Simulation summary

Formula  Space group  System  Method  Calculated lowest direct band-gap energy E_dir [eV]  lab value
Mg3BN3  P63/m  (0001) surface, 11.2 Å film  HSE06  3.264  -
magnesium zinc oxide Mg2ZnO3  Cmc21  (110) face, 9.8 Å film  HSE06  4.166  -
Mg2BN2Br(010) surface  C2/c  9.9 Å film  LAK  2.746  -
Sr2P2O7  C2/m  -  HSE12s  7.321  -
barium tungsten nitride BaWN3  C2/m  (110) face, 14.9 Å film  HSE06  2.094  -
Pb3SnSe2Te2  Cm  -  TM  0.569  -
strontium zinc oxide Sr2Zn3O5  -  (010) film, about 8 Å thick (on the ordered crystal's own axes), with Hg for the outermost Zn  HSE06  2.072  -
InGeS3  P-31m  -  HSE06+D3  2.787  -
barium aluminum sulfide BaAl2S4  I422  (100) face, 7.7 Å film  r2SCAN  3.919  bulk BaAl2S4 (cubic, Pa-3): band gap 4.1 eV
TlI-type TlBr  -  -  HSE06  2.719  TlBr (Pm-3m): smallest direct gap 3.02 eV
BiSbSTe2  Cm  sheet, 2 layers  HSE06@PBE  0.816  -
RbSb2Se4(110) surface  P-1  10.6 Å film  HISS+SOC  2.344  -
GaAlNSb(010) surface  Cc  7.5 Å film  optB88-vdW  0.604  -
rubidium lithium fluoride RbLi2F3  I4/mmm  (100) face, 7.7 Å film  HISS  8.551  -
HfGeO4(100) surface  I41/amd  10.0 Å film  r2SCAN+D3(BJ)-ATM  4.017  -
potassium lutetium oxide KLuO2  P63/mmc  (11-20) face, 5.0 Å film  HISS+SOC  3.210  -